Computed values

Formula; Symmetry; System; Method; Remark; Result
B₃Ir₂ (100); No. 12; film thickness 20.9 Å; optB88-vdW; -; DOS near EF (about ±0.2 eV) 0.284 states/eV per atom
Se₂Te₂TiV; No. 6; free-standing 2D crystal, N = 2 layers; DFT (LDA); -; "DOS near EF (about ±0.2 eV) 0.671 states/eV per atom; spin polarisation in the vicinity of the Fermi level 33.08 %; largest local spin magnetic moment μ_spin 0.882 Bohr magnetons"
titanium; -; thin (0001)-oriented layer, ca. 12 Å thick, outermost titanium exchanged for tantalum; DFT (PBEsol); -; DOS near EF (about ±0.2 eV) 1.628 states/eV per atom
Ge₂MoTi (010); No. 187; film thickness 9.1 Å; DFT (PBE); -; DOS near EF (about ±0.2 eV) 0.873 states/eV per atom
C38-type manganese aluminum germanide (100); -; film thickness 5.8 Å; DFT (PBEsol); -; "DOS near EF (about ±0.2 eV) 0.796 states/eV per atom; spin polarisation in the vicinity of the Fermi level -22.41 %; largest local spin magnetic moment μ_spin 2.415 Bohr magnetons"
Ti2CN; C2/m; (010) surface, 7.5 Å film; DFT (PBEsol); -; DOS near EF (about ±0.2 eV) 0.364 states/eV per atom
hcp elemental silver (0001); No. 194; film thickness 7.1 Å; DFT (LDA); -; DOS near EF (about ±0.2 eV) 0.298 states/eV per atom
NiCuAl; Imm2; (100) surface, 4.1 Å film; DFT (LDA); -; DOS near EF (about ±0.2 eV) 0.870 states/eV per atom
CNbTi (112̄0); No. 156; film thickness 6.1 Å; DFT (PBEsol); -; DOS near EF (about ±0.2 eV) 0.848 states/eV per atom
Ni2AlAs; Pmc21; (010) surface, 17.0 Å film; optB88-vdW; -; DOS near EF (about ±0.2 eV) 0.479 states/eV per atom
MnSi2; I4/mcm; -; DFT (PBE); -; DOS near EF (about ±0.2 eV) 0.621 states/eV per atom
NiPdSi₂ (100); No. 31; film thickness 8.5 Å; DFT (PBE); -; DOS near EF (about ±0.2 eV) 0.430 states/eV per atom
dhcp cobalt metal (0001); -; film thickness 4.0 Å; DFT (r2SCAN); -; "DOS near EF (about ±0.2 eV) 0.614 states/eV per atom; spin polarisation in the vicinity of the Fermi level -59.87 %; largest local spin magnetic moment μ_spin 1.869 Bohr magnetons"
Ta2NbC3; Immm; (010) surface, 8.9 Å film; DFT (LDA); doubtful; DOS near EF (about ±0.2 eV) 0.301 states/eV per atom
MoReS4; Pm; -; PBE+D3(BJ); -; DOS near EF (about ±0.2 eV) 0.468 states/eV per atom
Re2N; P63/mmc; (10-10) surface, 7.4 Å film; DFT (PBE); -; DOS near EF (about ±0.2 eV) 0.619 states/eV per atom
Se₄SnTi; No. 10; free-standing 2D crystal, 1-layer; r2SCAN+rVV10; -; DOS near EF (about ±0.2 eV) 0.185 states/eV per atom
CaSr₃ (111); No. 221; film thickness 13.6 Å; PW91; doubtful; DOS near EF (about ±0.2 eV) 0.879 states/eV per atom
CSi₃ (112̄0); No. 156; film thickness 10.1 Å; optB88-vdW; -; DOS near EF (about ±0.2 eV) 0.128 states/eV per atom
TaSnS4; P2/m; sheet, 2 layers; DFT (LDA); -; DOS near EF (about ±0.2 eV) 0.382 states/eV per atom
ZrSnS2Se2; P2/m; sheet, 3 layers; LDA (VWN); doubtful; DOS near EF (about ±0.2 eV) 0.192 states/eV per atom
CuO₂Sn; No. 99; free-standing 2D crystal, 1-layer; DFT (LDA); doubtful; DOS near EF (about ±0.2 eV) 0.327 states/eV per atom
MnP₂V (010); No. 31; film thickness 15.8 Å; DFT (PBEsol); doubtful; DOS near EF (about ±0.2 eV) 0.827 states/eV per atom
MnCo; P-6m2; (11-20) surface, 6.1 Å film; WC; doubtful; DOS near EF (about ±0.2 eV) 1.956 states/eV per atom